DFT results

| crystal | symmetry | case | method | remark | result |
|---|---|---|---|---|---|
| LaScS2 | R3m | - | vdW-DF3-opt1 | doubtful | mean carrier speed at the Fermi energy 3.612 10⁵ m/s |
| MgPtPdSi | Pmmm | - | MACE-MPA-0 (machine-learned potential) | without LO-TO splitting | ω_max(Γ) 295 1/cm |
| La3CoSn | Pm-3m | (111) in-plane biaxial strain of -1.6% | DFT-HSE06 | - | calculated E_gap 0.0 eV |
| V5Sn | Cmmm | - | DFT-PBEsol | - | minimum optical phonon frequency ω_min at the Γ point (imaginary modes negative) 126.2 1/cm; electron-phonon mass enhancement parameter λ 0.654; electron MFP at 300 K 2.259 nm |
| Cs2CaBrClI2 | Immm | - | DFT-PBEsol | - | static εr 7 |
| ordered Al0.25Sc0.25In0.5N | R-3m | - | PET-OMat-S+D3(BJ) (machine-learned potential) | - | single-crystal elastic constant C44 101.0 GPa; ν_VRH 0.256; polycrystalline longitudinal sound velocity 7.193 km s⁻¹; polycrystalline transverse sound velocity 4.119 km s⁻¹; ΘD (elastic) 608.6 K |
| VIrCo | P63/mmc | +1.5% equibiaxial strain in (0001), other strain components zero | DFT-r2SCAN | - | density of states N(E) averaged over approximately EF ± 0.2 eV 0.673 states/eV per atom; energy difference ΔE with respect to the unstrained lattice 12.30 meV/atom; average in-plane stress (tensile positive) 10.27 GPa |
| Y2Ga2Se | R-3m | - | BLYP | - | density of states N(E) averaged over approximately EF ± 0.2 eV 0.238 states/eV per atom |
| CGe3Si6 | Imm2 | - | DFT-r2SCAN | - | E_form 0.2 eV atom⁻¹ |
| Sc3Rh2 | P-3m1 | - | DFT-PBEsol | - | ab-plane ρ × λ 17.86 10⁻¹⁶ Ω m²; ρλ along the c-axis 9.646 10⁻¹⁶ Ω m²; ν_VRH 0.363; polycrystalline longitudinal sound velocity 5.103 km s⁻¹; polycrystalline transverse sound velocity 2.368 km s⁻¹; ΘD (elastic) 297.5 K |
| ordered Nb2Si0.5Ge0.5C | P-6m2 | - | DFT-PBEsol | - | cell volume per atom 14 Å3/atom |
| D022 TaAl3 | I4/mmm | (001) in-plane biaxial strain of +2% | optB86b-vdW | - | density of states N(E) averaged over approximately EF ± 0.2 eV 0.177 states/eV per atom; mean carrier speed at the Fermi energy 3.076 10⁵ m/s; energy difference ΔE with respect to the unstrained lattice 12.06 meV/atom; average in-plane stress (tensile positive) 5.908 GPa |